Calculated properties

formula  symmetry  theory  result
RaBaNi2O6  Pmmn  r²SCAN+U  net magnetic moment 0.0 μB per atom
SrRh3B2  P6/mmm  r²SCAN with the coupling to phonons  Sommerfeld coefficient γ in r2SCAN 3.39 mJ/(mol K²)
CoNbO4  I41md  r²SCAN+U  bulk modulus 237 GPa
Sc2TlC  P63/mmc  GGA-PBEsol  resistivity at 300 K 25 μΩ cm
LaRe4Si2  Cmmm  r²SCAN  volume 17 Å³ per atom
SrCuScSe3  Cmcm  r²SCAN, averaged at 300 K  mean hole mass 0.63 mₑ
BaRh4Sn12  Im-3  r²SCAN  volume 25 Å³ per atom
Mg5HgIn3Al  P4mm  r²SCAN  net magnetic moment 0.0 μB per atom